First-principles data

compound, space group, case, functional, remark, result
tetragonal Ta5Mo2, I4/mmm, "(100) surface plane, 4.8 Å film", r2SCAN, -, vacuum work function 3.71 eV
cubic LaScGa2, Fm-3m, -, PET-OMat-S (machine-learned potential), -, Voigt–Reuss–Hill shear modulus 30.03 GPa; polycrystalline Young's modulus (Hill) 77.63 GPa; stiffness matrix element C11 78.74 GPa; stiffness matrix element C12 54.22 GPa; stiffness matrix element C44 53.85 GPa; isotropic Poisson ratio (VRH) 0.293
monoclinic MoNiB2, P21/m, "V_Ni (q = 0), 32-atom cell", LDA, -, density of electronic states g(E) within roughly 0.4 eV on either side of the Fermi level 0.319 states/eV per atom
orthorhombic NiPtAl2O8, Pmmm, -, MACE-MPA-0 (machine-learned potential), doubtful: the cell and its end members may not have kept one structure, mixing enthalpy with respect to Pmmm PtAlO4 and Pmmm NiAlO4 -15.78 meV/atom
Al7As3Sb4, R3m, "neutral Sb-on-As antisite (site 2 of 3), 42-atom cell, from the pure elements", r2SCAN, -, formation energy 0.60 eV
monoclinic Sc2Hf3NbN6, C2/m, -, r2SCAN, -, a 5.511 Å; b 9.556 Å; length of lattice vector c 5.489 Å
trigonal Hg2NbF6, P-31m, "Nb_Hg (q = 0), 27-atom cell, from the pure elements", r2SCAN, doubtful, formation energy 2.52 eV
BaPt3, R-3m, -, r2SCAN, -, calculated band gap Eg 0.00 eV